Computed values

crystal & space group & case & theory & result \\
\hline
GaRu3NbTi & Amm2 & - & r²SCAN & lowest optical-branch frequency at the BZ center (negative for an imaginary mode) 126.6 cm⁻¹ \\
ilmenite-type zinc metagermanate & R-3 & -1.5% biaxial strain in the (11-20) plane & PBEsol & lowest optical-branch frequency at the BZ center (negative for an imaginary mode) 133.1 cm⁻¹; average ε∞ 4.432; direction-averaged n(0) 2.105 \\
GePb2Te3 & P-3m1 & at 2 GPa & LDA & lowest optical-branch frequency at the BZ center (negative for an imaginary mode) 19.98 cm⁻¹ \\
YKSSe & R3m & - & PET-OMAD-S+D3(BJ) (machine-learned potential) & lowest optical-branch frequency at the BZ center (negative for an imaginary mode) 115.6 cm⁻¹ \\